The phosphorus–carbon complex (P_Si–C_Si) in 4H-SiC (4H polytype, +1 charge state, C1 symmetry) was studied in RPBE at r2SCAN's lattice, where its average C–C bond length over 4 bonds to the defect C equals 1.672 Å and its mean separation of the defect's phosphorus atom from 4 neighbouring carbon atoms equals 1.840 Å.